thermal ALD of TaN on N-terminated ε-TaN(10-11) from TaF5, then (CH3)3CNH2, doses: 10 Pa for 2 s then 100 Pa for 10 s, with 5 s purges by a mean-field microkinetic model on r2SCAN+rVV10//rev-vdW-DF2 (worse than guessing on published processes) (remark: this model missed its lab check; the model lacks some of a nitride's states, so a lack of growth may be false; no growth of TaN; that may be false, as this functional puts deposition too far uphill) => net N growth per cycle at 100 °C 0.00 atoms/nm², net Ta growth per cycle at 100 °C 0.00 atoms/nm²